[r2SCAN+D3(BJ)-ATM] W₃O₈ (P2/c), Ta incorporated on the W sublattice (site 1 of 2), sublattice concentration 1/12: density of states within about 0.4 eV of the Fermi level = 0.372 states/eV per atom
[PBEsol] Y8GeTe3Se3 (R-3m), I substituting for Te, 1 in 6: density of states within about 0.4 eV of the Fermi level = 0.453 states/eV per atom
[r2SCAN] Pt2In3 (P-3m1): density of states within about 0.4 eV of the Fermi level = 0.231 states/eV per atom
[HSE06] RuSc₂Mg₃ (P4/mmm), Li incorporated on the Mg sublattice (next to 12 Mg), sublattice concentration 1/27: density of states within about 0.4 eV of the Fermi level = 0.344 states/eV per atom